Calculated properties

Within BEEF-vdW, KAgF2 [R-3m] is found to have an atomic volume of 24 Å³/atom.
rhombohedral RbZn$_2$BO$_3$Br$_2$ [R32] was studied in SevenNet-l3i5 (machine-learned potential) (remark: without LO-TO splitting), where its maximum zone-center phonon frequency (no LO-TO splitting) equals 1206 cm⁻¹.
tetragonal Ti$_2$RhAl$_8$ [P4/mmm] was studied in DFT-r2SCAN, where its theoretical band gap equals 0.0 eV.
Within WC, PbCd4Te2Se3 [Cm] (remark: doubtful: it includes the strain energy of another functional's geometry) is found to have an energy of mixing ΔE$_{mix}$ (reference states: PbCd$_4$Te$_5$ and PbCd$_4$Se$_5$, both in space group Imm2) of -2.69 meV atom⁻¹.